Crystal & Symmetry & Case & Theory & Remark & Result \\
\hline
InAlP2 & P-4m2 & interstitial Ru & DD-RSH-CAM & a lower state may be missing; this method missed its lab check on levels & zero phonon line (electron capture at charge +1) 1.36 eV; relaxation energy (electron capture at charge +1) 0.30 eV; mean phonon energy (electron capture at charge +1) 28 meV; lower bound on the Huang Rhys factor (electron capture at charge +1) 10.6; classical barrier to nonradiative capture (electron capture at charge +1) 0.94 eV; emission peak if radiative (electron capture at charge +1) 1.06 eV \\
Mg$_3$CdTe$_4$ & #215 & potassium incorporated on the cadmium sublattice (KCd), alloy with an ordered atomic arrangement & hybrid DFT (HSE06) & not converged with the cell's size; a lower state may be missing; not checked against measurements & zero phonon line (electron capture at charge 0) 2.21 eV; relaxation energy (electron capture at charge 0) 0.30 eV; mean phonon energy (electron capture at charge 0) 23 meV; classical barrier to nonradiative capture (electron capture at charge 0) 3.04 eV; emission peak if radiative (electron capture at charge 0) 1.91 eV; emission width at 300 K (electron capture at charge 0) 0.30 eV \\